In1 S2 Se1 Y4 in I$\bar{4}$m2, No. 119
functional: DFT (r2SCAN)
S-wave velocity of the polycrystalline material: 2.969 km s⁻¹
Debye characteristic temperature from elastic data: 339.3 K

BeCu2I4 in I-42m, neutral Be interstitial, 35-atom cell
functional: hybrid DFT (HSE06)
calculated widest gap in the density of states around E$_F$: 3.204 eV
calculated HOMO-LUMO gap: 3.204 eV

uranium vanadium oxide (UV$_2$O$_6$) in P$\bar{3}$1m, No. 162, substitutional indium on the vanadium site (In$_{V}$), 1 out of 6
functional: DFT (r2SCAN)
remark: doubtful
DOS near E$_F$ (about ±0.4 eV): 0.362 states/eV per atom
spin polarisation of the electronic states near the Fermi level: 99.98 %

titanium gallium arsenide (Ti$_6$Ga$_2$As) in P$\bar{6}$2m, No. 189
functional: optPBE-vdW
formation energy: -0.53 eV/atom

Cd1 Hg1 S1 Se1 in Pmn2$_1$, No. 31, neutral missing sulfur atom (v$_{S}$), pure-element reservoirs, 32-atom supercell
functional: r2SCAN+D3(BJ)-ATM
remark: doubtful: it includes the strain energy of another functional's geometry
defect formation enthalpy ΔH$_f$: 1.91 eV

Ag1 Cu1 Mg3 Y3 Zn1 in P$\bar{6}$, No. 174, neutral magnesium-on-yttrium antisite (Mg$_{Y}$), pure-element reservoirs, 27-atom supercell
functional: r2SCAN+D3(BJ)-ATM
remark: doubtful: it includes the strain energy of another functional's geometry
defect formation enthalpy ΔH$_f$: 0.79 eV

Pt-Ag compound Pt$_7$Ag$_5$ in Cm, No. 8
functional: hybrid DFT (HSE06)
DOS near E$_F$ (about ±0.4 eV): 0.621 states/eV per atom

lithium oxide (LiO) in C2/m, No. 12
functional: DFT (r2SCAN)
length of lattice vector a: 5.617 Å
cell length b: 3.475 Å
c-axis length: 3.874 Å
theoretical density: 2.180 g/cm^3
average nearest-neighbor distance: 1.733 Å
mean nearest-neighbour (NN) distance of lithium for a coordination number of 5: 1.977 Å
experiment: LiO (hexagonal, P63/mmc): density = 2.31 g/cm³ (298 K)

Li2PdTeO6 in R3, Sb substituting for Te, 1 in 4
functional: DFT (LDA)
remark: doubtful: the moment doesn't fit the electron count, so bands are partly filled on this k-mesh
calculated widest gap in the density of states around E$_F$: 1.786 eV
calculated HOMO-LUMO gap: 0.000 eV

Ag3 In1 O8 P2 in C2/m, No. 12
functional: DFT (r2SCAN)
formation energy: -1.71 eV/atom

Ca-Pt-Al compound CaPtAl$_2$ in R3m, No. 160
functional: vdW-DF3-opt2
DOS near E$_F$ (about ±0.4 eV): 0.415 states/eV per atom

calcium lanthanum nitride (CaLa$_4$N$_4$) in I4/m, No. 87
functional: DFT (PBEsol)
C$_{33}$: 171.6 GPa
C$_{44}$: 50.09 GPa
isotropic Poisson ratio (VRH): 0.238
polycrystalline longitudinal elastic wave velocity v$_l$: 4.810 km s⁻¹
S-wave velocity of the polycrystalline material: 2.822 km s⁻¹
Debye characteristic temperature from elastic data: 344.9 K

strontium osmium hydride (Sr$_2$OsH$_6$) in Fm$\bar{3}$m, No. 225, (110)-oriented surface, t$_{film}$ = 8.0 Å
functional: GW (G₀W₀@r2SCAN)
calculated band-gap energy: 3.09 eV

blue gold (AuIn$_2$)
functional: MN15-L
DOS near E$_F$ (about ±0.4 eV): 0.313 states/eV per atom

Fe-Co-Sn compound Fe$_2$CoSn in F$\bar{4}$3m, No. 216, substitutional indium on the tin site (In$_{Sn}$), 1 out of 8
functional: DFT (PBEsol)
DOS near E$_F$ (about ±0.4 eV): 0.753 states/eV per atom
spin polarisation of the electronic states near the Fermi level: -25.67 %
total spin magnetic moment of the cell: 42.55 μ_B
highest spin moment of any atom: 2.720 μ_B

SrRu4Sb12 in Im-3, As substituting for Sb, 1 in 24
functional: hybrid DFT (HSE06)
energy of substitution: 0.06 eV

Sn5SSe4 in I4/mmm, (100) surface, 4.2 Å film
functional: hybrid DFT (HSE06)
ionization potential: 5.19 eV

zirconium lead oxide (ZrPbO$_4$) in I4$_1$md, No. 109, (110)-oriented surface, t$_{film}$ = 12.3 Å
functional: hybrid DFT (HSE06)
conduction band minimum below the vacuum level: 6.03 eV

Ba2 Bi1 O6 Sb1 in R$\bar{3}$, No. 148
functional: hybrid DFT (HSE06)
calculated band-gap energy: 2.88 eV

V-Ru compound V$_{15}$Ru in Pm$\bar{3}$m, No. 221, neutral carbon at an interstitial site (C$_{i}$), 32-site supercell, μ_Ru at the Ru-rich limit
functional: DFT (r2SCAN)
defect formation enthalpy ΔH$_f$: -0.93 eV

alpha-SnO, substitutional phosphorus on the tin site (P$_{Sn}$), 1 out of 16
functional: r2SCAN+rVV10
DOS near E$_F$ (about ±0.4 eV): 0.081 states/eV per atom

tantalum tungsten oxide (Ta$_3$WO$_6$) in R3, No. 146, substitutional zirconium on the tantalum site (Zr$_{Ta}$) (site 3 of 3), 1 out of 12
functional: mBEEF
remark: doubtful: it includes the strain energy of another functional's geometry
energy of substitution: -2.67 eV

Ba-Pd-Ag compound Ba$_3$Pd$_2$Ag$_7$ in R$\bar{3}$m, No. 166
functional: hybrid DFT (HSE06)
DOS near E$_F$ (about ±0.4 eV): 0.393 states/eV per atom

Mo2Pd3 in I4/mmm, (001) surface, 9.9 Å film
functional: DFT (r2SCAN)
work function Φ: 4.19 eV

lutetium scandium indium fluoride (LuSc$_3$In$_2$F$_{14}$) in Imm2, No. 44
functional: DFT (PBEsol)
median optical transition energy: 8.302 eV
formation energy referenced to the Cmmm phases of Sc$_2$InF$_7$ and Lu$_2$InF$_7$: 3.097 meV/atom

Ga1 In2 Se1 Te2 in I4mm, No. 107, neutral tellurium-on-gallium antisite (Te$_{Ga}$), pure-element reservoirs, 30-atom supercell
functional: hybrid DFT (HSE06)
remark: doubtful: it includes the strain energy of another functional's geometry
defect formation enthalpy ΔH$_f$: 0.81 eV

TiNiSi-type YPdAl, (001)-oriented surface, t$_{film}$ = 3.8 Å
functional: r2SCAN+D3(BJ)-ATM
surface formation energy: 1.48 J/m2

Pb2 S1 Se3 Ta2 in Cm, No. 8
functional: DFT (PBEsol)
DOS near E$_F$ (about ±0.4 eV): 0.371 states/eV per atom
formation energy referenced to the P63/mmc phases of TaPbSe$_2$ and TaPbS$_2$: 2.314 meV/atom

NpH3 in P-3m1, La substituting for Np, 1 in 12
functional: DFT (PBEsol)
DOS near E$_F$ (about ±0.4 eV): 1.041 states/eV per atom
spin polarisation of the electronic states near the Fermi level: 7.91 %
total spin magnetic moment of the cell: 3.702 μ_B
highest spin moment of any atom: 2.767 μ_B

Mo2SSe2Te in C2/m, sheet, 2 layers
functional: rVV10
ionization potential: 5.72 eV

Mg5LaAg4 in P4/mmm, (101) surface, 9.7 Å film
functional: DFT (PBEsol)
work function Φ: 3.65 eV

As1 Ge1 Hg2 P3 Sn1 in P1, No. 1
functional: hybrid DFT (HSE06)
remark: doubtful: it includes the strain energy of another functional's geometry
formation energy referenced to the I$\bar{4}$ phases of Hg$_2$SnGeAs$_4$ and Hg$_2$SnGeP$_4$: 4.358 meV/atom